Computed values

crystal, symmetry, case, method, remark, result
Hf3MgN4, Pm-3m, "neutral vacancy on the magnesium sublattice, simulation box of 32 atoms", HSE06 hybrid DFT, doubtful, "near-Fermi-level density of states (DOS, window half-width ≈ 0.4 eV) 0.108 states/eV per atom"
GaFeRuMn, R3m, "silicon dopant on a gallium site, 1/8 substitution", DFT (PBEsol), -, substitution energy E_sub -1.16 eV
orthorhombic CuSrO2, -, "gadolinium dopant on a strontium site, 1/8 substitution", r2SCAN meta-GGA, doubtful: it includes the strain energy of another functional's geometry, substitution energy E_sub -1.66 eV
Pd2SeS3, P21, -, r2SCAN meta-GGA, -, atomic volume 20.9 A^3/atom
aluminum oxide chloride, -, "neutral vacancy on the oxygen sublattice in a sheet, simulation box of 24 atoms", DFT (PBEsol), -, EA 4.14 eV
GaInSe2Te2, P1, -, BLYP, -, electron band mass 0.22 m0
Ga8TeSe7, P1, "chlorine dopant on a selenium site (site 3 of 7), 1/14 substitution", r2SCAN+D3(BJ), "doubtful: the moment doesn't fit the electron count, so bands are partly filled on this k-mesh", total spin magnetic moment of the cell 0.778 μ_B; maximum local spin moment 0.108 μ_B
Sc3RhGa3Si2, P-62m, -, PET-OMat-S (machine-learned potential), without LO-TO splitting, top zone-centre optical mode 309 1/cm
SnInCuTeSe3, P1, -, DFT (PBEsol), -, enthalpy of mixing ΔH_mix from the I-4 end members CuInSnTe4 and CuInSnSe4 5.690 meV per atom
(010) MoV5 surface, C2/m, film 8.5 angstroms in thickness, optB88-vdW, -, "near-Fermi-level density of states (DOS, window half-width ≈ 0.2 eV) 1.329 states/eV per atom"
(11-20) Sr2Ag2PBi surface, P3m1, film 4.6 angstroms in thickness, N12, -, valence band maximum below the vacuum level 2.97 eV
beta-Mn-type Al2Mo3C, -, "tin dopant on an aluminum site, 1/16 substitution", SCAN+rVV10, doubtful: it includes the strain energy of another functional's geometry, substitution energy E_sub 1.22 eV
(11-20) Al6Cu3Co surface, P3m1, film 8.1 angstroms in thickness, WC, -, vacuum work function 4.49 eV
(100) BiNa2Rb surface, Pmmn, film 10.9 angstroms in thickness, vdW-DF, -, calculated energy gap 0.29 eV
(100) AuLaN surface, P4/nmm, film 5.5 angstroms in thickness, TM, -, "near-Fermi-level density of states (DOS, window half-width ≈ 0.2 eV) 0.324 states/eV per atom"
AgYS2, -, "thin film exposing the (001) face, film thickness ~12 Å, plane indexed on the ordered lattice, Te replacing the outermost S atoms", r2SCAN meta-GGA, -, EA 3.86 eV